{"compound": "Y2In3Si2", "space_group": "C2/m", "method": "r2SCAN", "reflectance (450 nm) [%]": 60, "reflectance (550 nm) [%]": 61, "reflectance (633 nm) [%]": 61, "reflectance (650 nm) [%]": 61}
{"compound": "KLi2ScCl6", "space_group": "R3", "method": "HSE06", "computed band gap [eV]": 5.66}
{"compound": "AgLa2Pd3Sn4", "space_group": "P-4m2, No. 115", "method": "r2SCAN", "volume [Å³/atom]": 23.1}
{"compound": "Rh9V2Zn", "space_group": "P4/mmm, No. 123", "method": "r2SCAN", "field gradient Vzz (V) [×10²¹ V/m²]": 0.29, "field gradient's asymmetry (V)": 0.00, "quadrupole coupling size (V) [MHz]": 0.362, "highest NQR line (V) [MHz]": 0.078, "field gradient Vzz (Zn) [×10²¹ V/m²]": 1.41, "field gradient's asymmetry (Zn)": 0.00}
{"compound": "FePtCu", "space_group": "P21/m", "method": "r2SCAN", "states at the Fermi level [per eV per atom]": 0.49}
{"compound": "AuZnZr4", "space_group": "P4/mmm, No. 123", "method": "r2SCAN", "field gradient Vzz (Zn) [×10²¹ V/m²]": -1.19, "field gradient's asymmetry (Zn)": 0.00, "quadrupole coupling size (Zn) [MHz]": 3.51, "highest NQR line (Zn) [MHz]": 1.05}
{"compound": "MoH2Br6", "space_group": "P-1", "method": "r²SCAN+U+rVV10", "electron mass (at 3° from the normal to the ac plane) [m_e]": 0.55, "electron mass (at 16° from a) [m_e]": 7.7, "electron mass (at 16° from the normal to the ab plane) [m_e]": 8.7}
{"compound": "Co2CrO5", "space_group": "C2/c, No. 15", "method": "r²SCAN+U", "mean Bader basin volume (Co) [Å³]": 7.1, "mean Bader basin volume (Cr) [Å³]": 6.9, "mean Bader basin volume (O) [Å³]": 10.3}
{"compound": "Ca3TcO6", "space_group": "R-3", "method": "HSE06", "computed least direct gap [eV]": 1.60}
{"compound": "Cr3MnPd12", "space_group": "P4/mmm, No. 123", "method": "r2SCAN", "volume [Å³/atom]": 14.8}
{"compound": "ordered Sn0.25Ge0.75Se", "space_group": "Pm, No. 6", "method": "r²SCAN+rVV10", "electron mass within layers [m_e]": 0.63, "electron density of states mass [m_e]": 1.4, "effective density of conduction states at 300 K [per cm³]": 4.1e+19, "distance to the next conduction band [eV]": 0.22, "hole mass [m_e]": 0.48, "hole mass within layers [m_e]": 0.36}
{"compound": "La5SSb4", "space_group": "Immm, No. 71", "method": "r²SCAN+rVV10", "colour CIELAB (L*)": 66, "colour CIELAB (a*)": -1, "colour CIELAB (b*)": -1, "colour CIELAB (C*)": 2}